DFT results

According to r2SCAN, Sr3Lu2Fe2Nb2As2N6S (space group I4/mmm) has a calculated bandgap energy of 0.0 eV.
According to r2SCAN, Ba2ZnO3 (space group C2/c) has a calculated bandgap energy of 3.4 eV.